[N12] ScZrTi2P2 (space group I4mm), (100) surface, 3.7 Å film: mean density of states in a window of roughly ±0.2 eV centred on EF = 1.754 states/eV per atom
[HSE06] Ti2Au (space group I4/mmm), (001) surface, 16.7 Å film: mean density of states in a window of roughly ±0.2 eV centred on EF = 0.924 states/eV per atom
[HSE06] ordered In₀.₅Ga₀.₅As (space group Amm2, no. 38), (010) slab, 8.2 Å slab: mean density of states in a window of roughly ±0.2 eV centred on EF = 0.289 states/eV per atom
[r2SCAN] LaRhPdP₂, (100)-oriented film, roughly 8 angstroms thick, using the ordered phase's crystallographic axes: mean density of states in a window of roughly ±0.2 eV centred on EF = 0.548 states/eV per atom
[LDA] Ti₂Co₂Cu (space group P4/mbm, no. 127), (100) slab, 13.3 Å slab: mean density of states in a window of roughly ±0.2 eV centred on EF = 0.890 states/eV per atom
[HSE12s] ZrTi₆Ge₄ (space group R-3m, no. 166), (0001) slab, 14.0 Å slab: mean density of states in a window of roughly ±0.2 eV centred on EF = 0.770 states/eV per atom
[HISS] Ti₂NbMo₃ (space group Amm2, no. 38), (010) slab, 4.4 Å slab (remark: doubtful): mean density of states in a window of roughly ±0.2 eV centred on EF = 1.019 states/eV per atom
[HSE06] HfPt₇ (space group I4/mmm, no. 139), (100) slab, 9.9 Å slab: mean density of states in a window of roughly ±0.2 eV centred on EF = 0.521 states/eV per atom
[TM] Au3Ag4, (001) film, about 12 Å thick (remark: doubtful): mean density of states in a window of roughly ±0.2 eV centred on EF = 0.251 states/eV per atom
[r2SCAN] Ti₃C (space group Immm, no. 71): mean density of states in a window of roughly ±0.2 eV centred on EF = 0.865 states/eV per atom, average vF = 2.513 10⁵ m/s
[PBEsol+SOC] Ru₂CoNi₃ (space group P3m1, no. 156): mean density of states in a window of roughly ±0.2 eV centred on EF = 1.540 states/eV per atom, maximum spin magnetic moment on a single atom = 1.454 μ_B, largest magnitude of the atomic orbital moment μL = 0.072 μ_B
[HSE06] VRu₂Ga (space group Fm-3m, no. 225), (110) slab, 8.4 Å slab: mean density of states in a window of roughly ±0.2 eV centred on EF = 0.444 states/eV per atom